Computed values

[HSE06] interstitial O near the interface of amorphous HfO2 on amorphous In3GaZn2O8, 1.0 Å into the amorphous HfO2 from interface 1, bonded to 2 Hf + 1 O + 1 Zn at charge +2, bonded to 1 Hf + 1 In + 1 Zn at charge -2 (remark: one site in one model; shallow levels aren't counted; includes a wider rearrangement of the stack; the defect moves or rebonds away from this site): equilibrium trap charge state with EF at Ev of a-In3GaZn2O8 = 2 e, defect charge state with the Fermi level at the conduction band edge of amorphous In3GaZn2O8 = -2 e